WMoPt2 in Pm, +4.5% uniaxial strain along [001] / DFT (PBEsol) / cell volume per atom 15 Å^3/atom